First-principles data

Formula, Symmetry, System, Method, VBM depth below vacuum [eV]
FeC2N2Te2, C2/m, "sheet, 1 layer", hybrid DFT (HSE06), 5.04